First-principles data

- Tl2(SH)Br (space group P21/m): r2SCAN+rVV10 energy separation between the two highest valence bands 0.13 eV
- YPd4Ga8 (space group I4/mmm): DFT (r2SCAN) interband ε_2 at 3 eV 13, interband ε_2 at 5 eV 8.6
- Zn3In2O6 (space group P21/m): DFT (r2SCAN) rigidity modulus 42.3 GPa, tensile modulus 116 GPa, lateral contraction ratio ν 0.37, density 6.29 g cm⁻³, bulk modulus (K) 135 GPa, universal elastic anisotropy (A_U) 0.42
- BaMg2Zn9 (space group R-3m): DFT (r2SCAN) elastic constant C11 108 GPa, elastic constant C12 47.6 GPa, elastic constant C13 33.2 GPa, elastic constant C33 143 GPa, elastic constant C44 33.8 GPa, elastic constant C14 7.5 GPa
- Fr2KGaCl6 (space group Fm-3m): hybrid DFT (HSE06) calculated band gap E_g 4.89 eV
- C10H10Cl4MnN2 (space group C2/c): r2SCAN+rVV10 elastic constant C44 2.6 GPa, elastic constant C55 26.0 GPa, elastic constant C66 4.8 GPa, elastic constant C15 16.0 GPa, elastic constant C25 2.5 GPa, elastic constant C35 18.4 GPa
- La3Ru2Ga9 (space group Immm): DFT (r2SCAN) interband ε_2 at 3 eV 16, interband ε_2 at 5 eV 11
- Sc2CoGaC (space group P4/mmm): DFT (r2SCAN) average net Bader charge per Sc atom 1.58 e, average net Bader charge per Co atom -0.01 e, average net Bader charge per Ga atom -1.35 e, average net Bader charge per C atom -1.81 e
- C11H15BF2 (space group P-1): r2SCAN+rVV10 electron effective mass m_n* (density of states) 4.8 m0, effective density of states in the conduction band at 300 K 2.6e+20 cm⁻³, energy offset of the second conduction band from the first 0.09 eV, effective mass of holes 1.6 m0, hole DOS effective mass 3.0 m0, valence band effective density of states N_v at 300 K 1.3e+20 cm⁻³
- LaNb2Ir2 (space group I4/mmm), iridium-193 Mössbauer spectra: DFT (r2SCAN) Ir IS vs. Ir metal 2.74 mm/s
- Mg2Pt3In (space group Cmmm): DFT (r2SCAN) E_f -0.81 eV atom⁻¹
- MnRhCu14 (space group Amm2): DFT (r2SCAN) Mn 3d orbital occupancy per atom 5.6, band center ε_3d − E_F of occupied Mn states -3.22 eV, Rh 4d orbital occupancy per atom 8.7, band center ε_4d − E_F of occupied Rh states -2.49 eV, Cu 3d orbital occupancy per atom 9.8, band center ε_3d − E_F of occupied Cu states -2.96 eV